Computed values

* Ba2CdP2 [Cmc21]: DD-RSH-CAM with spin-orbit coupling calculated DD-RSH-CAM direct–fundamental gap difference Eg,dir − Eg 0.00 eV
* calcite-type AlBO3: DD-RSH-CAM calculated DD-RSH-CAM direct–fundamental gap difference Eg,dir − Eg 0.08 eV